DFT results

DFT-HSE06 predicts that a germanium vacancy close to the interface between SiO<sub>2</sub> and Si<sub>0.5</sub>Ge<sub>0.5</sub>(001) strained to the Si lattice constant (9.1 Å deep in Si<sub>0.5</sub>Ge<sub>0.5</sub> from interface 2, site coordinated by 2 Ge and 2 Si) (remark: one site in one model) has a total spin magnetisation in charge state +1 of 1 Bohr magnetons, a minimum germanium–germanium separation across the vacancy in the +1 charge state of 3.39 Å and a largest local magnetic moment by Hirshfeld analysis, on Si, charge state +1 of 0.44 Bohr magnetons.

DFT-HSE06 gives N on O's site near the interface of amorphous Al2O3 on amorphous InGaZnO4 (6.6 Å into the amorphous InGaZnO4 from interface 2, at a site bonded to 2 Ga + 1 In + 1 Zn) (remark: one site in one model; its depth differs with its charge) a total spin magnetisation in charge state +2 of 1 Bohr magnetons, a nearest-neighbor distance of the N atom, to O, charge state +2 of 1.342 Å, an intrinsic atomic orbital (IAO) partial charge of N in charge state +2 of -0.36 e and a largest local magnetic moment by Hirshfeld analysis, on N, charge state +2 of 0.60 Bohr magnetons.

DFT-HSE06 gives an O vacancy–Cl complex in the interface region of SiO<sub>2</sub> on Si(001), model no. 2 (at a depth of 0.8 Å in the Si from interface 1) (remark: one site in one model) a total spin magnetisation in charge state +1 of 0.00 Bohr magnetons, a nearest-neighbor distance of the Cl atom, to Si, charge state +1 of 2.229 Å and an intrinsic atomic orbital (IAO) partial charge of Cl in charge state +1 of -0.12 e.

DFT-HSE06 gives the N_O point defect near the interface of SiO<sub>2</sub> on Si<sub>3</sub>N<sub>4</sub> (layer: amorphous SiO<sub>2</sub>, distance from interface 2: 5.2 Å, bonded atoms: 2 Si) (remark: one site in one model) a total spin magnetisation in charge state +1 of 0.00 Bohr magnetons, a nearest-neighbor distance of the N atom, to O, charge state +1 of 1.583 Å and an intrinsic atomic orbital (IAO) partial charge of N in charge state +1 of -0.66 e.

DFT-HSE06 predicts that a germanium vacancy (V_Ge) in the vicinity of the Ge(001)-HfO<sub>2</sub> interface (at a depth of 1.8 Å in the Ge from interface 1, between its upper (001) surface and HfO<sub>2</sub>, site bound to 4 Ge) (remark: one site in one model) has a total spin magnetisation in charge state -3 of 1 Bohr magnetons, a minimum germanium–germanium separation across the vacancy in the -3 charge state of 3.05 Å and a largest local magnetic moment by Hirshfeld analysis, on Ge, charge state -3 of 0.14 Bohr magnetons.

DFT-HSE06 gives an As vacancy near the interface of Al<sub>0.25</sub>Ga<sub>0.75</sub>As strained in-plane to the GaAs(001) lattice (distance from interface 1 into GaAs = 0.7 Å, 4 bonds to Ga) (remark: one site in one model) a total spin magnetisation in charge state -1 of 0.00 Bohr magnetons and a minimum gallium–gallium separation across the vacancy in the -1 charge state of 2.79 Å.

DFT-HSE06 gives O_i point defect near the interface of a-HfO<sub>2</sub> on a-InGaZnO<sub>4</sub> (1.1 Å into the amorphous HfO2 from interface 2, bonded to 1 Hf + 1 O + 1 Zn at charge +2, bonded to 3 Hf at charge -2) (remark: one site in one model) a total spin magnetisation in charge state 0 of 0.00 Bohr magnetons, a shortest bond length of the O atom, to O, charge state 0 of 1.435 Å and an intrinsic atomic orbital (IAO) partial charge of O in charge state 0 of -0.39 e.

DFT-HSE06 predicts that Ga substituting for As near the interface of Al<sub>2</sub>O<sub>3</sub> on In<sub>0.5</sub>Ga<sub>0.5</sub>As(110) (0.7 Å into the In0.5Ga0.5As from interface 1, the upper (110) face of In0.5Ga0.5As against Al2O3, at a site bonded to 1 Al + 2 Ga + 1 In) (remark: one site in one model) has a total spin magnetisation in charge state +2 of 0.00 Bohr magnetons, a nearest-neighbor distance of the Ga atom, to O, charge state +2 of 1.886 Å and an intrinsic atomic orbital (IAO) partial charge of Ga in charge state +2 of 0.34 e.

DFT-HSE06 predicts that interstitial O near the interface of amorphous HfO2 on amorphous InGaZn4O7 (1.6 Å into the amorphous HfO2 from interface 2, bonded to 1 O at charge +2, bonded to 1 Hf + 1 In + 2 Zn at charge -2) (remark: one site in one model; the defect moves or rebonds away from this site; its depth differs with its charge) has a total spin magnetisation in charge state -2 of 0.00 Bohr magnetons, a nearest-neighbor distance of the O atom, to Hf, charge state -2 of 1.991 Å and an intrinsic atomic orbital (IAO) partial charge of O in charge state -2 of -1.00 e.

DFT-HSE06 predicts that a Si dangling bond (backed by three C) with Al in place of the Si near the interface of SiO2 on the polar faces of 4H-SiC (0.8 Å into the 4H-SiC from interface 1, the Si face, (0001), of 4H-SiC against SiO2) (remark: one site in one model) has a total spin magnetisation in charge state -1 of 1 Bohr magnetons, a nearest-neighbor distance of the Al atom, to C, charge state -1 of 1.991 Å, an intrinsic atomic orbital (IAO) partial charge of Al in charge state -1 of 0.45 e and a largest local magnetic moment by Hirshfeld analysis, on Al, charge state -1 of 0.47 Bohr magnetons.

HSE06-D3(BJ) on r2SCAN+rVV10 geometries gives one F atom on free-standing single-layer 1H-WS<sub>2</sub> with an opposite-face S divacancy of minimal separation (transition-state structure for through-plane transport) (remark: bonds of the sheet break open) a total spin magnetic moment of 1 Bohr magnetons, a maximum magnitude of an atomic moment opposed to the main moment, PAW-sphere integrated of 0.86 Bohr magnetons, a μ<sub>max</sub> (PAW sphere) of 0.94 Bohr magnetons and a calculated E<sub>LUMO</sub> − E<sub>HOMO</sub> at Γ (79 sheet atoms per periodic cell) of 1.46 eV.

HSE06+D3(BJ) predicts that interstitial H near the interface of h-BN on monolayer WSe2 (0.5 Å into the monolayer WSe2 from interface 2, bonded to 1 N at charge +1, bonded to 1 B at charge -1) (remark: one site in one model) has a total spin magnetisation in charge state 0 of 1 Bohr magnetons, a nearest-neighbor distance of the H atom, to Se, charge state 0 of 1.550 Å, an intrinsic atomic orbital (IAO) partial charge of H in charge state 0 of -0.01 e and a largest local magnetic moment by Hirshfeld analysis, on W, charge state 0 of 0.58 Bohr magnetons.

DFT-HSE06 gives Zr-site Co in free-standing 1T-ZrS<sub>2</sub> single layer (remark: such sites, shapes and spins missed their lab check) a net spin magnetic moment (q = 0) of 3 Bohr magnetons, a nearest-neighbour Co–S distance in charge state 0 of 2.32 Å, a Co Bader charge, charge state 0 of 1.00 e, a net spin magnetic moment (q = -1) of 2 Bohr magnetons, a nearest-neighbour Co–S distance in charge state -1 of 2.37 Å and a Co Bader charge, charge state -1 of 1.04 e.

DFT-HSE06 gives a Ge vacancy near the interface of pseudomorphic Si on Si0.75Ge0.25(001) (7.5 Å deep in Si<sub>0.75</sub>Ge<sub>0.25</sub> from interface 1, site coordinated by 2 Ge and 2 Si) (remark: one site in one model) a total spin magnetisation in charge state +1 of 1 Bohr magnetons, a minimum Si-Ge distance across the vacancy (q = +1) of 3.76 Å and a largest local magnetic moment by Hirshfeld analysis, on Ge, charge state +1 of 0.41 Bohr magnetons.

DFT-HSE06 gives substitutional nitrogen (N_O) with additional fluorine near the a-HfO<sub>2</sub>/a-In<sub>2</sub>O<sub>3</sub> heterointerface (at a depth of 5.5 Å in amorphous In<sub>2</sub>O<sub>3</sub> from interface 1) (remark: one site in one model; its depth differs with its charge) a total spin magnetisation in charge state +6 of 0.00 Bohr magnetons.

DFT-HSE06 gives an O vacancy near the interface of amorphous La2O3 on amorphous HfO2 (3.2 Å into the amorphous HfO2 from interface 2, at a site bonded to 3 Hf) (remark: one site in one model) a total spin magnetisation in charge state 0 of 0.00 Bohr magnetons and a minimum hafnium–hafnium separation across the vacancy in the 0 charge state of 3.33 Å.

DFT-HSE06 gives the Al_Si defect near the interface of Si<sub>3</sub>N<sub>4</sub> with the polar faces of Al<sub>0.25</sub>Ga<sub>0.75</sub>N (1.7 Å into amorphous Si<sub>3</sub>N<sub>4</sub> from interface 1 (metal-polar Al<sub>0.25</sub>Ga<sub>0.75</sub>N(0001)/Si<sub>3</sub>N<sub>4</sub>), site bonded to 4 N) (remark: one site in one model) a total spin magnetisation in charge state +1 of 0.00 Bohr magnetons, a nearest-neighbor distance of the Al atom, to N, charge state +1 of 1.764 Å and an intrinsic atomic orbital (IAO) partial charge of Al in charge state +1 of 1.17 e.

DFT-HSE06 predicts that the oxygen vacancy with an added fluorine atom near the interface of amorphous Al<sub>2</sub>O<sub>3</sub> deposited on β-Ga<sub>2</sub>O<sub>3</sub>(-201) (at a depth of 5.0 Å in amorphous Al<sub>2</sub>O<sub>3</sub> from interface 1) (remark: one site in one model) has a total spin magnetisation in charge state +1 of 0.00 Bohr magnetons, a nearest-neighbor distance of the F atom, to Al, charge state +1 of 1.851 Å and an intrinsic atomic orbital (IAO) partial charge of F in charge state +1 of -0.50 e.

r2SCAN+rVV10 predicts that one F atom on freestanding h-BN monolayer with a 6-atom vacancy cluster (one hexagon) (transition-state structure for through-plane transport) (remark: the top is no saddle, but the path's highest minimum) has a total spin magnetic moment of 1 Bohr magnetons.

DFT-HSE06 gives an N vacancy with added 2 H near the interface of pseudomorphic Al0.25Ga0.75N on GaN(0001) (1.6 Å from the Al<sub>0.25</sub>Ga<sub>0.75</sub>N/Ga-face GaN(0001) interface (interface 1), on the GaN side) (remark: one site in one model) a total spin magnetisation in charge state 0 of 1 Bohr magnetons and a largest local magnetic moment by Hirshfeld analysis, on Ga, charge state 0 of 0.18 Bohr magnetons.

DFT-HSE06 predicts that O_i point defect near the interface of a-Al<sub>2</sub>O<sub>3</sub> on a-InGa<sub>3</sub>Zn<sub>2</sub>O<sub>8</sub> (in a-InGa<sub>3</sub>Zn<sub>2</sub>O<sub>8</sub>, 4.4 Å from interface 1, nearest neighbours 1 In + 2 O (q = +2) and 1 Ga + 1 In + 1 Zn (q = -2)) (remark: one site in one model; its depth differs with its charge) has a total spin magnetisation in charge state +2 of 0.00 Bohr magnetons, a shortest bond length of the O atom, to O, charge state +2 of 1.392 Å and an intrinsic atomic orbital (IAO) partial charge of O in charge state +2 of -0.01 e.

DFT-HSE06 predicts that missing O atom with H added, near the boundary of amorphous La<sub>2</sub>O<sub>3</sub> on amorphous SiO<sub>2</sub> (at a depth of 6.1 Å in amorphous La<sub>2</sub>O<sub>3</sub> from interface 1) (remark: one site in one model) has a total spin magnetisation in charge state +1 of 0.00 Bohr magnetons, a nearest-neighbor distance of the H atom, to La, charge state +1 of 2.536 Å and an intrinsic atomic orbital (IAO) partial charge of H in charge state +1 of -0.37 e.

DFT-HSE06 predicts that H_i near the o-HfO<sub>2</sub>(100)/a-Al<sub>2</sub>O<sub>3</sub> interface (distance to interface 1 = 3.5 Å, in a-Al<sub>2</sub>O<sub>3</sub>, CN(O) = 1 at q = +1, CN(Al) = 2 at q = -1) (remark: one site in one model) has a total spin magnetisation in charge state 0 of 1 Bohr magnetons, an intrinsic atomic orbital (IAO) partial charge of H in charge state 0 of 0.04 e and a largest local magnetic moment by Hirshfeld analysis, on H, charge state 0 of 0.41 Bohr magnetons.

HSE06+D3(BJ) gives a near-interface oxygen interstitial in a-HfO<sub>2</sub>/ML-WSe<sub>2</sub> (6.8 Å from interface 2 in a-HfO<sub>2</sub>, coordinated by 2 Hf and 1 O in the 0 charge state and by 3 Hf in the -2 charge state) (remark: one site in one model) a total spin magnetisation in charge state 0 of 0.00 Bohr magnetons, a shortest bond length of the O atom, to O, charge state 0 of 1.447 Å and an intrinsic atomic orbital (IAO) partial charge of O in charge state 0 of -0.41 e.

rev-vdW-DF2 on r2SCAN+rVV10 geometries gives a single F atom on free-standing single-layer 1H-WSe<sub>2</sub> with a monovacancy in the upper Se plane (landed via the lower side) a total spin magnetic moment of 1 Bohr magnetons.

HSE06-D3(BJ) on r2SCAN+rVV10 geometries gives a single F atom on freestanding graphene with a pore formed by removing one C₆ ring and replacing the 6 edge atoms with O (transition-state structure for through-plane transport) (remark: an electronic state is unsure; the spin state depends on the k-mesh) a total spin magnetic moment of 0.39 Bohr magnetons.

DFT-HSE06 predicts that V_In + 2H near the interface of a-Al<sub>2</sub>O<sub>3</sub> on bixbyite In<sub>2</sub>O<sub>3</sub>(001) (in bixbyite In<sub>2</sub>O<sub>3</sub>, 3.7 Å from interface 1) (remark: one site in one model) has a total spin magnetisation in charge state +1 of 2 Bohr magnetons and a largest local magnetic moment by Hirshfeld analysis, on O, charge state +1 of 0.88 Bohr magnetons.

DFT-HSE06 gives In_P near the Al<sub>2</sub>O<sub>3</sub>/In-terminated InP(001) interface (1.1 Å into the InP from interface 2, the lower cation-terminated (001) face of InP against Al2O3, at a site bonded to 4 In) (remark: one site in one model) a total spin magnetisation in charge state -1 of 1 Bohr magnetons, a shortest bond length of the In atom, to In, charge state -1 of 2.696 Å, an intrinsic atomic orbital (IAO) partial charge of In in charge state -1 of -0.28 e and a largest local magnetic moment by Hirshfeld analysis, on In, charge state -1 of 0.26 Bohr magnetons.

DFT-HSE06 predicts that N on O's site with added H near the interface of amorphous SiO2 on amorphous InGaZnO4 (model 2) (3.5 Å into the amorphous InGaZnO4 from interface 2) (remark: one site in one model; the passivant doesn't stay bonded at the defect; its depth differs with its charge) has a total spin magnetisation in charge state +6 of 0.00 Bohr magnetons.

DFT-HSE06 predicts that an N dangling bond (backed by two Si) with added Cl near the interface of Si4O5N2 on Si(001) (4.5 Å into the amorphous Si4O5N2 from interface 2) (remark: one site in one model) has a total spin magnetisation in charge state 0 of 0.00 Bohr magnetons, a nearest-neighbor distance of the Cl atom, to N, charge state 0 of 1.721 Å and an intrinsic atomic orbital (IAO) partial charge of Cl in charge state 0 of 0.14 e.

DFT-HSE06 predicts that a germanium vacancy close to the interface between SiO<sub>2</sub> and Si<sub>0.75</sub>Ge<sub>0.25</sub>(110) strained to the Si lattice constant (6.8 Å deep in Si<sub>0.75</sub>Ge<sub>0.25</sub> from interface 1, site coordinated by 1 Ge and 3 Si) (remark: one site in one model) has a total spin magnetisation in charge state +1 of 1 Bohr magnetons, a minimum Si-Ge distance across the vacancy (q = +1) of 2.98 Å and a largest local magnetic moment by Hirshfeld analysis, on Si, charge state +1 of 0.44 Bohr magnetons.

DFT-HSE06 predicts that a Ge dangling bond with two Ge back bonds and one O back bond near the Ge(001)/GeO<sub>2</sub> interface after Br addition (at a depth of 0.8 Å in the Ge from interface 1) (remark: one site in one model) has a total spin magnetisation in charge state 0 of 0.00 Bohr magnetons, a nearest-neighbor distance of the Br atom, to Ge, charge state 0 of 2.291 Å and an intrinsic atomic orbital (IAO) partial charge of Br in charge state 0 of -0.12 e.